First-principles data

Calculations on the I–vacancy complex in Pd (space group Fm-3m) (vacancies in equilibrium, under 1 bar of I2, if no compound forms) with DFT-r2SCAN (remark: not checked against measurements; run without spin, though r2SCAN would give the crystal moments) yield a base-10 logarithm of the solid solubility of iodine at 100 °C in atoms per matrix atom of -12.1, a base-10 logarithm of the solid solubility of iodine at 400 °C in atoms per matrix atom of -8.6 and a base-10 logarithm of the solid solubility of iodine at 800 °C in atoms per matrix atom of -6.9. Calculations on interstitial I in TaN (space group P-6m2) (I takes a site of N and pushes that atom out, under 1 bar each of HI and H2, if no compound forms) with PBEsol on rescaled r2SCAN geometries (remark: not checked against measurements; the small cell strains the interstitial, raising its energy) yield a base-10 logarithm of the solid solubility of iodine at 100 °C in atoms per matrix atom of -214.9, a base-10 logarithm of the solid solubility of iodine at 400 °C in atoms per matrix atom of -121.7 and a base-10 logarithm of the solid solubility of iodine at 800 °C in atoms per matrix atom of -78.4.